Computed values

PBE+D3(BJ) predicts that Janus SnSSe (P3m1) (+1.2% uniaxial strain along [11-20]) has a reciprocal of the direction-averaged inverse hole effective mass of 0.715 m_0, an E(ε) − E(0) of 1.125 meV per atom and a uniaxial stress σ (positive in tension) of 1.188 GPa. r2SCAN meta-GGA gives a two-dimensional crystal of AlPN2 (isotropic in-plane strain of +0.8%) (remark: doubtful) a reciprocal of the direction-averaged inverse hole effective mass of 1.601 m_0. PW91 gives HfSiC2 (#156) (remark: doubtful) a reciprocal of the direction-averaged inverse hole effective mass of 1.146 m_0. rev-vdW-DF2 gives a two-dimensional crystal of InGaSe2 (isotropic in-plane strain of +0.75%) a reciprocal of the direction-averaged inverse hole effective mass of 3.222 m_0. DFT (PBE) predicts that InAl3O6 (#146) has a reciprocal of the direction-averaged inverse hole effective mass of 2.140 m_0. r2SCAN meta-GGA gives CSi11 (C2) a reciprocal of the direction-averaged inverse hole effective mass of 0.247 m_0. DFT (PBE) predicts that KLiTaNbO6 (C2) (remark: doubtful) has a reciprocal of the direction-averaged inverse hole effective mass of 1.753 m_0. r²SCAN+D3(BJ) gives In3GaTe2Se2 (P3m1) a reciprocal of the direction-averaged inverse hole effective mass of 0.118 m_0. DFT (PBEsol) predicts that cubic barium dichloride (#225) has a reciprocal of the direction-averaged inverse hole effective mass of 1.116 m_0. r²SCAN+rVV10 predicts that IF3 (iodine(III) fluoride) (#36) (remark: doubtful) has a reciprocal of the direction-averaged inverse hole effective mass of 1.451 m_0. DFT (PBE) gives In5AlP6 (Cm) a reciprocal of the direction-averaged inverse hole effective mass of 0.151 m_0. RPBE gives zinc-blende InP (F-43m) (+2% uniaxial strain along [111]) a reciprocal of the direction-averaged inverse hole effective mass of 0.083 m_0, an E(ε) − E(0) of 3.008 meV per atom and a uniaxial stress σ (positive in tension) of 1.945 GPa. Experiment gives unstrained InP (zincblende, F-43m) a hole mass of 0.6 m_e. PBE+D4 predicts that In2GaAlS6 (#187) has a reciprocal of the direction-averaged inverse hole effective mass of 0.913 m_0. RPBE gives NaSH (sodium sulfhydrate) (#57) (remark: doubtful) a reciprocal of the direction-averaged inverse hole effective mass of 0.994 m_0. DFT-LDA predicts that Hf3ZrS6Se2 (#6) (ε_biax = +3% in the (001) plane) has a reciprocal of the direction-averaged inverse hole effective mass of 0.517 m_0, an E(ε) − E(0) of 19.63 meV per atom and a mean in-plane stress σ∥ (positive = tensile) of 4.724 GPa. r2SCAN meta-GGA gives Al3As2Sb (#156) (ε_biax = -0.5% in the (0001) plane) a reciprocal of the direction-averaged inverse hole effective mass of 0.300 m_0, an E(ε) − E(0) of 0.612 meV per atom and a mean in-plane stress σ∥ (positive = tensile) of -0.777 GPa. DFT (PBEsol) predicts that Al5B2P7 (Imm2) (+3% biaxial strain in the (001) plane, other dimensions held) has a reciprocal of the direction-averaged inverse hole effective mass of 0.295 m_0, an E(ε) − E(0) of 20.70 meV per atom and a mean in-plane stress σ∥ (positive = tensile) of 5.954 GPa. DFT (PBE) predicts that Pb2InNbO6 (PIN) (#38) (+2% biaxial strain in (100), no Poisson relaxation) has a reciprocal of the direction-averaged inverse hole effective mass of 0.842 m_0, an E(ε) − E(0) of 4.288 meV per atom and a mean in-plane stress σ∥ (positive = tensile) of 2.445 GPa. DFT (PBEsol) gives Pb3MgSnS5 (I4mm) (+3% biaxial strain in the (100) plane, other dimensions held) a reciprocal of the direction-averaged inverse hole effective mass of 0.269 m_0, an E(ε) − E(0) of 14.15 meV per atom and a mean in-plane stress σ∥ (positive = tensile) of 2.813 GPa. r2SCAN meta-GGA gives β-silicon(IV) bromide (at 0.5 gigapascals) (remark: doubtful) a reciprocal of the direction-averaged inverse hole effective mass of 2.660 m_0. r2SCAN meta-GGA predicts that CsScMo2O8 (cesium scandium double molybdate) (#164) (-0.5% uniaxial deformation along [1-100]) (remark: doubtful) has a reciprocal of the direction-averaged inverse hole effective mass of 3.477 m_0. PBE+D3(BJ) predicts that CsRbPb2I6 (#123) has a reciprocal of the direction-averaged inverse hole effective mass of 0.118 m_0. GLLB-SC gives Cd2ZnCl6 (#12) (remark: doubtful) a reciprocal of the direction-averaged inverse hole effective mass of 1.998 m_0. DFT-LDA predicts that a two-dimensional crystal of GaSbSe3 has a reciprocal of the direction-averaged inverse hole effective mass of 0.344 m_0.